Computed values

ordered ZnS0.25Se0.75 (P3m1, trigonal), (11-20) surface, thickness t = 3.9 Å
functional: HSE06
calculated smallest valence-to-conduction band gap at the same k-point: 3.850 eV

La2I5 (P2_1/m, monoclinic), (110) surface, thickness t = 7.7 Å
functional: PBEsol
EA: 3.86 eV

Sn3S2Se4 (C2/m, monoclinic)
functional: LDA
mean atomic volume: 23.7 Å^3/atom

Bi2InS4I (C2/m), (010) surface, 7.9 Å film
functional: PBEsol
calculated smallest valence-to-conduction band gap at the same k-point: 2.139 eV

Cs2TaSI5 (I4mm), Br substituting for S, 1 in 4
functional: HSE06
remark: doubtful
calculated widest gap in the density of states around E_F: 1.013 eV

Sr4GeSeI2 (P2/m, monoclinic)
functional: HSE06
calculated widest gap in the density of states around E_F: 0.648 eV
calculated energy gap between occupied and unoccupied states: 0.648 eV

RuRh2Pd (P4/mmm), Cu substituting for Ru, 1 in 8
functional: HSE06
near-Fermi-level density of states (DOS, window half-width ≈ 0.4 eV): 0.853 states/eV per atom

ordered In0.75Ga0.25Se (P3m1, trigonal), substitutional I on the Se site (site 2 of 4), doped with 25% iodine
functional: r²SCAN+D3(BJ)
calculated energy gap between occupied and unoccupied states: 0.000 eV